First-principles data

According to PBEsol, from the optical spectrum, hexagonal Ga5PdSr3 (space group #189) (wavelength: 633, thickness: 10) has a plasma frequency of the conduction electrons of 4.66 eV. According to r2SCAN, from the optical spectrum, orthorhombic B4VW2 (space group #71) has a plasma frequency of the conduction electrons of 4.89 eV. At the r2SCAN, from the optical spectrum level, C15 CaPt2 (space group Fd-3m) shows a plasma frequency of the conduction electrons of 4.89 eV. According to r2SCAN, from the optical spectrum, tetragonal BrFY (space group #129) has a plasma frequency of the conduction electrons of 3.12 eV.